First-principles data

We ran MACE-MPA-0 (machine-learned potential) on Co3Ni2AgAl15 (Cm) and found that its formation energy per atom is -0.17 eV per atom.